crystal & space group & case & theory & result \\
\hline
orthorhombic WScSi & Pnma & (102) surface plane & DFT (r2SCAN) & surface energy γ 2.3 J/m2 \\
orthorhombic Cd$_{3}$Ba$_{4}$Li$_{2}$As$_{6}$ & Cmcm & - & hybrid DFT (HSE06) & calculated E$_{g}$^dir 1.03 eV \\
hexagonal ordered Hf$_{0.5}$Zr$_{0.5}$ & P$\bar{6}$m2 & - & DFT (r2SCAN) & density ρ 9.95 g cm⁻³; formation energy with respect to competing phases 10 meV atom⁻¹; atomisation energy per atom 6.04 eV atom⁻¹; electronic DOS g(E$_{F}$) 0.66 per eV per atom \\
monoclinic ordered In$_{0.0625}$Al$_{0.9375}$AsS$_{3}$ & Cm & - & hybrid DFT (HSE06) & calculated energy gap including spin-orbit interaction 1.82 eV \\